r2SCAN+rVV10 gives an antipolar o-HfO2 (011) film (Pbca, freestanding, 7 cation layers thick) (Miller indices referred to a 10.0 × 5.2 × 5.0 Å cell, clean surface) (remark: not checked against measurements) a spacing between cation layers 1 and 2 (counted from the surface, mean of both faces) of 1.619 Å, a spacing between cation layers 2 and 3 (counted from the surface, mean of both faces) of 1.874 Å and a spacing between cation layers 3 and 4 (counted from the surface, mean of both faces) of 1.812 Å.

r2SCAN+rVV10 gives an M-phase (P21/c) ZrO2 (110) film with 8 layers of metal ions and vacuum on both sides (each face with 1 O exchanged for NH per 39 Å²) (remark: not checked against measurements) a spacing between cation layers 1 and 2 (counted from the surface, mean of both faces) of 1.294 Å, a spacing between cation layers 2 and 3 (counted from the surface, mean of both faces) of 2.262 Å, a spacing between cation layers 3 and 4 (counted from the surface, mean of both faces) of 1.447 Å and a spacing between cation layers 4 and 5 (counted from the surface, mean of both faces) of 2.182 Å.

r2SCAN+rVV10 gives a free-standing (10-10) film of 6 cation layers cut from wurtzite (P63mc) GaN (2×1 cell, with 5 H2O taken up on each face per 33 Å² cell) (remark: not checked against measurements) a spacing between cation layers 1 and 2 (counted from the surface, mean of both faces) of 2.764 Å, a spacing between cation layers 2 and 3 (counted from the surface, mean of both faces) of 2.755 Å and a spacing between cation layers 3 and 4 (counted from the surface, mean of both faces) of 2.755 Å.

r2SCAN+rVV10 predicts that a free-standing (110) film of 10 cation layers cut from monoclinic (P21/c) Hf0.5Zr0.5O2 (Hf and Zr in alternate planes, bare) (remark: not checked against measurements) has a spacing between cation layers 1 and 2 (counted from the face with the higher vacuum level) of 1.262 Å, a spacing between cation layers 2 and 3 (counted from the face with the higher vacuum level) of 2.261 Å, a spacing between cation layers 3 and 4 (counted from the face with the higher vacuum level) of 1.442 Å, a spacing between cation layers 4 and 5 (counted from the face with the higher vacuum level) of 2.148 Å, a spacing between cation layers 5 and 6 (counted from the face with the higher vacuum level) of 1.482 Å and a spacing between cation layers 6 and 7 (counted from the face with the higher vacuum level) of 2.148 Å.

r2SCAN+rVV10 predicts that an isolated TiO2(100) slab of 8 cation layers cleaved from bulk anatase (I41/amd) (2×1 lateral supercell (A = 72 Å²), top and bottom surfaces each carrying 2 NH3) (remark: not checked against measurements) has a spacing between cation layers 1 and 2 (counted from the surface, mean of both faces) of 1.752 Å, a spacing between cation layers 2 and 3 (counted from the surface, mean of both faces) of 2.015 Å, a spacing between cation layers 3 and 4 (counted from the surface, mean of both faces) of 1.807 Å and a spacing between cation layers 4 and 5 (counted from the surface, mean of both faces) of 1.968 Å.

r2SCAN+rVV10 gives a free-standing (010) film of 10 cation layers cut from β (C2/m) Ga2O3 (indexed on a 12.2 × 3.0 × 5.8 Å cell, with 3 × (O replaced by NH) on each face per 69 Å² cell) (remark: not checked against measurements) a spacing between cation layers 1 and 2 (counted from the surface, mean of both faces) of 1.295 Å, a spacing between cation layers 2 and 3 (counted from the surface, mean of both faces) of 1.646 Å, a spacing between cation layers 3 and 4 (counted from the surface, mean of both faces) of 1.454 Å, a spacing between cation layers 4 and 5 (counted from the surface, mean of both faces) of 1.571 Å and a spacing between cation layers 5 and 6 (counted from the surface, mean of both faces) of 1.475 Å.

r2SCAN+rVV10 gives an unsupported MgO(210) film (NaCl structure, Fm-3m, 14 cation layers) (adsorbate-free) (remark: not checked against measurements) a spacing between cation layers 1 and 2 (counted from the surface, mean of both faces) of 0.956 Å, a spacing between cation layers 2 and 3 (counted from the surface, mean of both faces) of 0.731 Å, a spacing between cation layers 3 and 4 (counted from the surface, mean of both faces) of 1.083 Å, a spacing between cation layers 4 and 5 (counted from the surface, mean of both faces) of 0.908 Å, a spacing between cation layers 5 and 6 (counted from the surface, mean of both faces) of 0.931 Å and a spacing between cation layers 6 and 7 (counted from the surface, mean of both faces) of 0.940 Å.

r2SCAN+rVV10 gives a free-standing rutile (P42/mnm) GeO2(110) slab with 4 cation layers (2×1 lateral supercell (A = 36 Å²), top and bottom surfaces each carrying 1 H2O) (remark: not checked against measurements) a spacing between cation layers 1 and 2 (counted from the surface, mean of both faces) of 3.132 Å and a spacing between cation layers 2 and 3 (counted from the surface, mean of both faces) of 3.123 Å.